Computed values

## GdNbO4 [I41/a]
DFT (r2SCAN) results
nearest-neighbour bond length d(Nb–O): 1.87 Å
nearest-neighbour bond length d(Gd–O): 2.38 Å

## monoclinic Eu2YbTaO6 [C2/m]
DFT (r2SCAN) results
nearest-neighbour bond length d(Ta–O): 1.99 Å
nearest-neighbour bond length d(Yb–O): 2.23 Å
nearest-neighbour bond length d(Eu–O): 2.43 Å

## orthorhombic Zr2In3 [Fdd2]
DFT (r2SCAN) results
nearest-neighbour bond length d(Zr–In): 2.97 Å
nearest-neighbour In–In distance: 3.01 Å

## tetragonal Y8SiBi5 [I-4]
r2SCAN+rVV10 results
nearest-neighbour bond length d(Y–Si): 2.91 Å
nearest-neighbour bond length d(Y–Bi): 3.09 Å

## Ag2Ga3Al3 [C2/m]
DFT (r2SCAN) results
nearest-neighbour bond length d(Ag–Al): 2.61 Å
nearest-neighbour Ga–Ga distance: 2.63 Å
nearest-neighbour Al–Al distance: 2.64 Å

## Ba3SiSe5 [Pnma]
r2SCAN+rVV10 results
nearest-neighbour bond length d(Si–Se): 2.24 Å
nearest-neighbour bond length d(Ba–Se): 3.16 Å

## monoclinic K2CdPuS4 [P2/m]
r2SCAN+rVV10 results
nearest-neighbour bond length d(Pu–S): 2.69 Å
nearest-neighbour bond length d(Cd–S): 2.74 Å
nearest-neighbour bond length d(K–S): 3.10 Å

## cubic ZrRhCuIn [F-43m]
DFT (r2SCAN) results
nearest-neighbour bond length d(Rh–In): 2.79 Å
nearest-neighbour bond length d(Zr–Cu): 2.79 Å
nearest-neighbour bond length d(Zr–Rh): 2.79 Å

## Zn2NiPaO6 [C2/c]
r2SCAN+U results
nearest-neighbour bond length d(Ni–O): 1.90 Å
nearest-neighbour bond length d(Zn–O): 1.92 Å
nearest-neighbour bond length d(Pa–O): 2.13 Å

## cubic TiNbMoMn [F-43m]
DFT (r2SCAN) results
nearest-neighbour bond length d(Nb–Mo): 2.73 Å
nearest-neighbour bond length d(Ti–Mn): 2.73 Å
nearest-neighbour bond length d(Ti–Mo): 2.73 Å

## ScNiRh2B [P4/mmm]
DFT (r2SCAN) results
nearest-neighbour bond length d(Ni–B): 1.93 Å
nearest-neighbour bond length d(Rh–B): 2.05 Å
nearest-neighbour bond length d(Sc–Rh): 2.81 Å

## Li4Cu3CrO8 [R-3m]
r2SCAN+U results
nearest-neighbour bond length d(Cr–O): 1.97 Å
nearest-neighbour bond length d(Cu–O): 2.00 Å
nearest-neighbour bond length d(Li–O): 2.10 Å

## LaCe2Rh2Pd2Si4 [Immm]
DFT (r2SCAN) results
nearest-neighbour bond length d(Rh–Si): 2.39 Å
nearest-neighbour Si–Si distance: 2.43 Å
nearest-neighbour bond length d(Pd–Si): 2.45 Å
nearest-neighbour bond length d(Ce–Pd): 3.16 Å
nearest-neighbour bond length d(La–Si): 3.19 Å

## orthorhombic Sc(SH)S [Cmc21]
r2SCAN+rVV10 results
nearest-neighbour bond length d(H–S): 1.35 Å
nearest-neighbour bond length d(Sc–S): 2.54 Å

## C10H14Cu2I2N4Se2 [P21/c]
r2SCAN+rVV10 results
nearest-neighbour bond length d(C–H): 1.08 Å
nearest-neighbour bond length d(C–N): 1.35 Å
nearest-neighbour bond length d(C–Se): 1.86 Å
nearest-neighbour bond length d(Cu–Se): 2.48 Å
nearest-neighbour bond length d(Cu–I): 2.63 Å

## monoclinic C19H13ClO2 [P21]
r2SCAN+rVV10 results
nearest-neighbour bond length d(C–H): 1.08 Å
nearest-neighbour bond length d(C–O): 1.22 Å
nearest-neighbour C–C distance: 1.37 Å
nearest-neighbour bond length d(C–Cl): 1.74 Å

## tetragonal Cu4TiTe4 [I-42m]
DFT (r2SCAN) results
nearest-neighbour bond length d(Cu–Te): 2.55 Å
nearest-neighbour bond length d(Ti–Te): 2.64 Å

## rhombohedral Cr2GeVTe6 [R3]
r2SCAN+rVV10 results
nearest-neighbour bond length d(Cr–Te): 2.70 Å
nearest-neighbour bond length d(V–Te): 2.73 Å
nearest-neighbour bond length d(Ge–Te): 2.83 Å

## cubic Ba2CrAmO6 [Fm-3m]
r2SCAN+U results
nearest-neighbour bond length d(Cr–O): 2.01 Å
nearest-neighbour bond length d(Am–O): 2.12 Å
nearest-neighbour bond length d(Ba–O): 2.92 Å

## hexagonal LaNi3Ga2 [P6/mmm]
DFT (r2SCAN) results
nearest-neighbour bond length d(Ni–Ga): 2.45 Å
nearest-neighbour Ni–Ni distance: 2.53 Å
nearest-neighbour bond length d(La–Ni): 2.80 Å
nearest-neighbour bond length d(La–Ga): 3.10 Å

## monoclinic Mg4AgIn7 [C2/m]
DFT (r2SCAN) results
nearest-neighbour In–In distance: 3.11 Å
nearest-neighbour bond length d(Mg–Ag): 3.11 Å
nearest-neighbour bond length d(Mg–In): 3.11 Å

## trigonal Nb3Se2S4 [P3m1]
r2SCAN+rVV10 results
nearest-neighbour bond length d(Nb–S): 2.49 Å
nearest-neighbour bond length d(Nb–Se): 2.59 Å

## monoclinic RbCuCl3 [C2/c]
r2SCAN+rVV10 results
nearest-neighbour bond length d(Cu–Cl): 2.29 Å
nearest-neighbour bond length d(Rb–Cl): 3.35 Å

## Pb5Zr4TiO15 [P1]
DFT (r2SCAN) results
nearest-neighbour bond length d(Ti–O): 1.85 Å
nearest-neighbour bond length d(Zr–O): 2.00 Å
nearest-neighbour bond length d(Pb–O): 2.41 Å